{"formula": "amorphous InGaZnO_x (In/Ga/Zn molar ratio 2/3/1)", "case": "O atom (bonded to 2 Ga and 1 Zn; 3.05 Å from the defect) at an O vacancy (charge +2; the missing O was bonded to 1 In and 2 Ga; nearest metals Ga at 2.2 Å, In at 2.3 Å, Ga at 2.4 Å, Ga at 3.4 Å and Zn at 3.5 Å)", "xc": "HSE06 on r2SCAN geometries", "remark": "such values missed their lab check; a learned potential made the glass", "quadrupole coupling C_Q of ¹⁷O [MHz]": 5.60}
{"formula": "sinoite (Si2N2O)", "case": "Ti substitutional on Si (TiSi), charge -1, spin 1/2, about C1 symmetry, nucleus: Si with 1 O at 1.63 Å and 3 N at 1.67 to 1.74 Å, 3.02 Å from the atom with the most spin", "xc": "PBEsol on HSE06 geometries", "net spin on the atom (in its Voronoi cell) [electrons]": 0.004}
{"formula": "Si(100)-(2×1) passivated with one H per dimer atom, in which 5.1 H/nm² have been swapped for F", "case": "removal of one surface atom as SiF(g), A = 1.18 nm² per surface cell", "xc": "HSE06//r2SCAN+rVV10", "remark": "not checked against measurements; an upper bound", "removal energy (at the easiest site found, with any ligands taken from the surface) [eV]": 6.01}
{"formula": "Al1 Ir1", "sg": "Pm-3m", "case": "P bound to the Ir vacancy", "xc": "r²SCAN", "remark": "not checked against measurements; the real crystal is probably full of vacancies, unlike this ideal one; the small cell strains the interstitial, raising its energy", "log10 of the vacancies per host atom needed to trap half of the P (100 °C)": -53.1, "log10 of the vacancies per host atom needed to trap half of the P (400 °C)": -29.5, "log10 of the vacancies per host atom needed to trap half of the P (800 °C)": -18.6}
{"formula": "interstitial H in a stack of orthorhombic Hf0.5Zr0.5O2 between W(001) electrodes", "case": "8.1 Å from the electrode's outer plane at interface 1, in the orthorhombic Hf0.5Zr0.5O2, 7.5×10¹³ per cm²", "xc": "HSE", "remark": "one site in one model; only one void was searched; not checked against measurements", "formation energy at the electrode's Fermi level (against H2 molecules) [eV]": 0.66}
{"formula": "anatase polymorph of TiO2 doped substitutionally with 1 Ba (for Ti) and interstitially with 2 H per 16 formula units", "case": "most stable of the configurations tested, unstressed, C2 space group", "xc": "r2SCAN+rVV10", "remark": "not checked against measurements", "mean bond length of Ti [Å]": 1.940, "effective coordination number of Ti": 5.7, "mean bond length of Ba [Å]": 2.518, "effective coordination number of Ba": 6, "mean bond length of H [Å]": 0.971, "effective coordination number of H": 1}
{"formula": "SiClOCH3* dissociation to CH3O* + SiCl* on TaSi2(10-12)-Si", "xc": "harmonic transition-state theory on RPBE//rev-vdW-DF2", "log10 of the forward rate constant in s⁻¹ (200 °C)": 12.9, "log10 of the forward rate constant in s⁻¹ (300 °C)": 12.9, "log10 of the forward rate constant in s⁻¹ (400 °C)": 12.9, "log10 of the backward rate constant in s⁻¹ (300 °C, per site at unit coverages)": 8.1}
{"formula": "rutile TiO2 with 2 Al for Ti and 1 O vacancy in 24 formula units", "case": "lowest arrangement found, stress-free, space group Cm, the ideal rutile cell's axes a ≤ b, single domain at 0 K and fixed strain", "xc": "GGA-PBEsol", "remark": "the same calculation in r2SCAN+rVV10 missed its lab check; a very soft mode makes the permittivity uncertain along one axis; functionals disagree over twofold along one direction; functionals disagree on whether it's polar; the cell is polar, so this may be a frozen ferroelectric's response; undoped rutile TiO2 comes out much too soft", "mean static permittivity": 550, "static permittivity along a": 172, "static permittivity along b": 172, "static permittivity along c": 1310}